Calculated properties

trigonal titanium disulfide (TiS2) [P-3m1], (0001)-plane biaxial strain: -3% by PBE+D3(BJ) => frequency of the lowest Γ-point optical mode (negative values denote imaginary frequencies) 191.5 1/cm